First-principles data

formula & space group & method & remark & result \\
\hline
SrMgCr(PO4)2 & P-1 & r2SCAN+U & - & mean Bader basin volume V$_{Bader}$ of Sr 17.0 Å^3; mean Bader basin volume V$_{Bader}$ of Mg 5.1 Å^3; mean Bader basin volume V$_{Bader}$ of Cr 10.2 Å^3; mean Bader basin volume V$_{Bader}$ of P 2.8 Å^3; mean Bader basin volume V$_{Bader}$ of O 14.6 Å^3 \\
Pt$_{6}$Fe$_{7}$ & R$\bar{3}$m & r²SCAN & - & average net Bader charge per Fe atom 0.48 e; average net Bader charge per Pt atom -0.56 e \\
TiTeSe & P2$_{1}$/m & r2SCAN+rVV10 & - & L* (CIELAB colour) 63; CIELAB a* 6; b* value -2; C* (CIELAB color) 6 \\
huntite-type YFe$_{3}$B$_{4}$O$_{12}$ & R32 & r2SCAN+U & - & ab-plane effective electron mass 30 m_e; electron m* (∥ c) 27 m_e \\
Zn$_{3}$Ta$_{3}$C & Fd$\bar{3}$m & r²SCAN & - & Re(ε) at 633 nm 5.1; imaginary part of the dielectric constant at a wavelength of 633 nm 19 \\
Pd$_{6}$Ca$_{5}$Ge$_{6}$ & Im$\bar{3}$m & r²SCAN & - & computed bandgap 0.00 eV \\
In$_{3}$Au$_{2}$CuY$_{2}$Ca & Amm2 & r²SCAN & - & average net Bader charge per Ca atom 1.38 e; average net Bader charge per Y atom 1.71 e; average net Bader charge per Cu atom -0.74 e; average net Bader charge per Au atom -1.66 e; average net Bader charge per In atom -0.25 e \\
Tm$_{2}$PrK$_{3}$Se$_{6}$ & C2/m & r2SCAN+rVV10 shifted to the HSE06 gap & 4f levels left out & lowest photon energy with direct absorption coefficient α$_{dir}$ ≥ 1 μm⁻¹ 3.44 eV; computed onset energy in excess of the band gap E$_{g}$ 0.74 eV; lowest photon energy with direct absorption coefficient α$_{dir}$ ≥ 10 μm⁻¹ 3.59 eV; 589 nm absorption coefficient due to k-conserving transitions 0.00 per μm; limiting efficiency of a 0.5-micrometre-thick solar cell based on the direct absorption spectrum 1.3 % \\